DFT results

Q: What does r2SCAN on HSE06 geometries give for the N_O-Li_Zn complex in monoclinic ZnGaInO4 in P2/m (Ga and Zn ordered in rows, charge +1, spin 1/2, on the O site with 2 Ga and 2 Zn at a mean 2.03 Å, about C1 symmetry, nucleus: Zn with 4 O at 1.95 to 2.21 Å, 2.34 Å from the atom with the most spin) (remark: this charge is never the stable one; the isotropic part lacks core polarization)?
A: The isotropic hyperfine coupling constant of ⁶⁷Zn is 6.79 MHz and the ⁶⁷Zn anisotropic hyperfine constant b (A∥ = a + 2b) is 4.04 MHz.